Computed values

Hf₂ZrPd₄As₄ in I4̄2m by r2SCAN+rVV10 -> mean atomic volume 19.9 A^3/atom
Ti5WCo4 in P4/mmm by SevenNet-l3i5 (machine-learned potential) -> mean atomic volume 13.8 A^3/atom
ordered ZrIrCuAl₀.₅Ga₀.₅ in P4̄m2 by r2SCAN -> mean atomic volume 15.5 A^3/atom
CuZnAs in F4̄3m by PET-OMAD-S (machine-learned potential) -> mean atomic volume 15.8 A^3/atom
Ti₃SnC in Pm3̄m by r2SCAN -> mean atomic volume 15.1 A^3/atom
LaSc3Lu4S12 in Pm by PET-OMAD-S (machine-learned potential) -> mean atomic volume 21.3 A^3/atom
AgPSe in Pnma by PBEsol -> mean atomic volume 22.0 A^3/atom
Ni₂Cu₄Sn₇Sb in Pm by PBEsol -> mean atomic volume 19.2 A^3/atom